bixbyite In2O3 (Ia-3), interstitial N, charge 0, spin 1/2, about C1 symmetry, nucleus: In with 6 O at 2.07 to 2.30 Å, 2.99 Å from the atom with the most spin
functional: DD-PBE0 on HSE06 geometries
remark: the isotropic part lacks core polarization
indium-115 isotropic HFC constant: -47.8 MHz
anisotropic ¹¹⁵In hyperfine interaction constant b (A∥ = a + 2b): 0.95 MHz

ZnGaInO4 (P2/m), vacancy-gallium pair (VIn–GaZn), Ga and Zn ordered in rows, charge -1, spin 1/2, on the In site with 6 O at a mean 2.19 Å, about Cs symmetry, nucleus: In with 6 O at 2.10 to 2.27 Å, 2.22 Å from the atom with the most spin, mean of 2 alike
functional: PBEsol on HSE06 geometries
remark: the isotropic part lacks core polarization
indium-115 isotropic HFC constant: -85.3 MHz
anisotropic ¹¹⁵In hyperfine interaction constant b (A∥ = a + 2b): -1.71 MHz

cubic InP (F-43m), indium vacancy defect (VIn), charge 0, spin 1/2, about Cs symmetry, nucleus: In with 4 P at 2.56 to 2.57 Å, 4.36 Å from the atom with the most spin, mean of 2 alike
functional: PBEsol on HSE06 geometries
remark: a lower, rearranged state exists; the state is in doubt; the isotropic part lacks core polarization
indium-115 isotropic HFC constant: 231 MHz
anisotropic ¹¹⁵In hyperfine interaction constant b (A∥ = a + 2b): 6.11 MHz